Calculated properties

Calculations on TiSeTe (P-3m1) (-2% biaxial strain in the (0001) plane) with PBE+D3(BJ) yield a volume of 23 Å^3/atom.
With DFT (LDA), we obtain for Sc₃Nb₃Bi₂ (Amm2, #38) (at 2 gigapascals) a volume of 20 Å^3/atom.